Simulation summary

near-interface Si vacancy in Si3N4/Si(111), 0.7 Å into the Si from interface 1, at a site bonded to 1 N + 3 Si by HSE06 (remark: one site in one model; the defect moves or rebonds away from this site; this method missed its lab check) → isotropic 29Si hyperfine splitting constant of the atom bearing the most spin density, in the +1 charge state -285.5 MHz